{"formula": "LaCrGe3", "sg": "P63/mmc", "xc": "PBE", "D_calc [g/cc]": 7.06, "cohesive energy of the solid [eV/atom]": 4.36, "D(E_F) [per eV per atom]": 0.43}
{"formula": "La₂CoCrO₆", "sg": "R3̄", "xc": "r²SCAN", "D_calc [g/cc]": 7.07, "E_compound − E_competing phases [meV per atom]": 0, "cohesive energy of the solid [eV/atom]": 6.18}
{"formula": "Ag₄I₃Br", "sg": "I4/mmm", "xc": "r2SCAN+rVV10", "D_calc [g/cc]": 6.89, "E_compound − E_competing phases [meV per atom]": 12, "cohesive energy of the solid [eV/atom]": 2.61}
{"formula": "Er₇Si₂Po₂", "sg": "Imm2", "xc": "r²SCAN", "D_calc [g/cc]": 9.19, "E_compound − E_competing phases [meV per atom]": 58, "D(E_F) [per eV per atom]": 0.51}